Mg3Pd2Rh (P4/mmm, No. 123) by DFT-r2SCAN -> plasma frequency 5.19 eV, root-mean-square Fermi velocity 7.72 ×10⁵ m/s, ρ0λ product 15.6 ×10⁻¹⁶ Ω m², ωp,min 5.14 eV, maximum plasma frequency 5.29 eV, ρλ product along the best axis 15.0 ×10⁻¹⁶ Ω m²
La2IrPd3Sn4 (P-4m2) by DFT-r2SCAN -> plasma frequency 4.03 eV, root-mean-square Fermi velocity 5.04 ×10⁵ m/s, ρ0λ product 15.9 ×10⁻¹⁶ Ω m², ωp,min 2.80 eV, maximum plasma frequency 4.53 eV, ρλ product along the best axis 12.6 ×10⁻¹⁶ Ω m²
Ag3Zr4 (I4/mmm, No. 139) by DFT-r2SCAN -> plasma frequency 3.52 eV, root-mean-square Fermi velocity 4.44 ×10⁵ m/s, ρ0λ product 18.3 ×10⁻¹⁶ Ω m², ωp,min 2.80 eV, maximum plasma frequency 3.83 eV, ρλ product along the best axis 15.1 ×10⁻¹⁶ Ω m²
Ag3Ca4In (Pmm2, No. 25) by DFT-r2SCAN -> plasma frequency 3.63 eV, root-mean-square Fermi velocity 4.56 ×10⁵ m/s, ρ0λ product 19.0 ×10⁻¹⁶ Ω m², ωp,min 2.96 eV, maximum plasma frequency 4.15 eV, ρλ product along the best axis 14.7 ×10⁻¹⁶ Ω m²
NiSiZr2 (Amm2, No. 38) by DFT-r2SCAN -> plasma frequency 3.48 eV, root-mean-square Fermi velocity 2.84 ×10⁵ m/s, ρ0λ product 12.4 ×10⁻¹⁶ Ω m², ωp,min 2.88 eV, maximum plasma frequency 4.02 eV, ρλ product along the best axis 9.39 ×10⁻¹⁶ Ω m²
Cu3GaY3 (C2/m, No. 12) by DFT-r2SCAN -> plasma frequency 2.81 eV, root-mean-square Fermi velocity 2.88 ×10⁵ m/s, ρ0λ product 19.0 ×10⁻¹⁶ Ω m², ωp,min 2.08 eV, maximum plasma frequency 3.78 eV, ρλ product along the best axis 10.8 ×10⁻¹⁶ Ω m²
CrNi2Zn (P4/mmm, No. 123) by DFT-r2SCAN -> plasma frequency 3.25 eV, root-mean-square Fermi velocity 2.69 ×10⁵ m/s, ρ0λ product 16.3 ×10⁻¹⁶ Ω m², ωp,min 3.21 eV, maximum plasma frequency 3.27 eV, ρλ product along the best axis 14.5 ×10⁻¹⁶ Ω m²
Lu3Cu3Ga8 (Immm) by DFT-r2SCAN -> plasma frequency 3.18 eV, root-mean-square Fermi velocity 4.62 ×10⁵ m/s, ρ0λ product 26.0 ×10⁻¹⁶ Ω m², ωp,min 3.06 eV, maximum plasma frequency 3.39 eV, ρλ product along the best axis 22.6 ×10⁻¹⁶ Ω m²
InPdTiZn (F-43m, No. 216) by DFT-r2SCAN -> plasma frequency 4.18 eV, root-mean-square Fermi velocity 4.81 ×10⁵ m/s, ρ0λ product 13.8 ×10⁻¹⁶ Ω m²
Au3InSb (Cmcm) by DFT-r2SCAN -> plasma frequency 4.66 eV, root-mean-square Fermi velocity 8.44 ×10⁵ m/s, ρ0λ product 19.9 ×10⁻¹⁶ Ω m², ωp,min 3.37 eV, maximum plasma frequency 5.58 eV, ρλ product along the best axis 14.7 ×10⁻¹⁶ Ω m²
Sc3ZrCo (C2/m) by DFT-r2SCAN -> plasma frequency 2.43 eV, root-mean-square Fermi velocity 2.21 ×10⁵ m/s, ρ0λ product 19.7 ×10⁻¹⁶ Ω m², ωp,min 1.90 eV, maximum plasma frequency 3.07 eV, ρλ product along the best axis 13.0 ×10⁻¹⁶ Ω m²
N5NaTa3 (Cmcm, No. 63) by DFT-r2SCAN -> plasma frequency 2.46 eV, root-mean-square Fermi velocity 3.26 ×10⁵ m/s, ρ0λ product 27.8 ×10⁻¹⁶ Ω m², ωp,min 2.39 eV, maximum plasma frequency 2.57 eV, ρλ product along the best axis 26.2 ×10⁻¹⁶ Ω m²
Fe4Mn (I4/m, No. 87) by DFT-r2SCAN -> plasma frequency 5.63 eV, root-mean-square Fermi velocity 4.41 ×10⁵ m/s, ρ0λ product 8.85 ×10⁻¹⁶ Ω m², ωp,min 5.36 eV, maximum plasma frequency 6.12 eV, ρλ product along the best axis 5.88 ×10⁻¹⁶ Ω m²
Ca8B3N8 (C2/m) by DFT-r2SCAN -> plasma frequency 0.78 eV, root-mean-square Fermi velocity 1.90 ×10⁵ m/s, ρ0λ product 219 ×10⁻¹⁶ Ω m², ωp,min 0.68 eV, maximum plasma frequency 0.88 eV, ρλ product along the best axis 143 ×10⁻¹⁶ Ω m²
AgCaIn4 (Cmcm, No. 63) by DFT-r2SCAN -> plasma frequency 4.48 eV, root-mean-square Fermi velocity 8.29 ×10⁵ m/s, ρ0λ product 22.1 ×10⁻¹⁶ Ω m², ωp,min 3.66 eV, maximum plasma frequency 5.24 eV, ρλ product along the best axis 17.4 ×10⁻¹⁶ Ω m²
Al4Y (Imma, No. 74) by DFT-r2SCAN -> plasma frequency 4.06 eV, root-mean-square Fermi velocity 6.71 ×10⁵ m/s, ρ0λ product 21.8 ×10⁻¹⁶ Ω m², ωp,min 3.24 eV, maximum plasma frequency 5.18 eV, ρλ product along the best axis 14.6 ×10⁻¹⁶ Ω m²
Ba3RhIn (C2/m) by DFT-r2SCAN -> plasma frequency 1.35 eV, root-mean-square Fermi velocity 2.42 ×10⁵ m/s, ρ0λ product 70.1 ×10⁻¹⁶ Ω m², ωp,min 1.19 eV, maximum plasma frequency 1.43 eV, ρλ product along the best axis 63.2 ×10⁻¹⁶ Ω m²
Co9FeV2 (P4/mmm, No. 123) by DFT-r2SCAN -> plasma frequency 3.68 eV, root-mean-square Fermi velocity 2.59 ×10⁵ m/s, ρ0λ product 11.1 ×10⁻¹⁶ Ω m², ωp,min 3.13 eV, maximum plasma frequency 3.92 eV, ρλ product along the best axis 9.54 ×10⁻¹⁶ Ω m²
Ag3Sr2Zn5 (Ibam, No. 72) by DFT-r2SCAN -> plasma frequency 4.35 eV, root-mean-square Fermi velocity 6.09 ×10⁵ m/s, ρ0λ product 17.2 ×10⁻¹⁶ Ω m², ωp,min 3.93 eV, maximum plasma frequency 4.92 eV, ρλ product along the best axis 13.8 ×10⁻¹⁶ Ω m²
Al16Pt3Sc4 (P4/mmm, No. 123) by DFT-r2SCAN -> plasma frequency 3.15 eV, root-mean-square Fermi velocity 5.72 ×10⁵ m/s, ρ0λ product 30.1 ×10⁻¹⁶ Ω m², ωp,min 2.18 eV, maximum plasma frequency 3.53 eV, ρλ product along the best axis 24.3 ×10⁻¹⁶ Ω m²
GaHfTa (Fmmm, No. 69) by DFT-r2SCAN -> plasma frequency 3.15 eV, root-mean-square Fermi velocity 4.90 ×10⁵ m/s, ρ0λ product 25.1 ×10⁻¹⁶ Ω m², ωp,min 2.68 eV, maximum plasma frequency 3.83 eV, ρλ product along the best axis 16.9 ×10⁻¹⁶ Ω m²
Ca5In4Mg4 (I4/m, No. 87) by DFT-r2SCAN -> plasma frequency 3.23 eV, root-mean-square Fermi velocity 4.43 ×10⁵ m/s, ρ0λ product 22.9 ×10⁻¹⁶ Ω m², ωp,min 2.56 eV, maximum plasma frequency 4.26 eV, ρλ product along the best axis 14.7 ×10⁻¹⁶ Ω m²
Ag3Zn8Ga2 (R-3m) by DFT-r2SCAN -> plasma frequency 5.98 eV, root-mean-square Fermi velocity 9.03 ×10⁵ m/s, ρ0λ product 13.5 ×10⁻¹⁶ Ω m², ωp,min 5.53 eV, maximum plasma frequency 6.19 eV, ρλ product along the best axis 12.9 ×10⁻¹⁶ Ω m²
CrFeGaMn (I-4m2, No. 119) by DFT-r2SCAN -> plasma frequency 3.35 eV, root-mean-square Fermi velocity 2.71 ×10⁵ m/s, ρ0λ product 13.2 ×10⁻¹⁶ Ω m², ωp,min 3.07 eV, maximum plasma frequency 3.49 eV, ρλ product along the best axis 11.8 ×10⁻¹⁶ Ω m²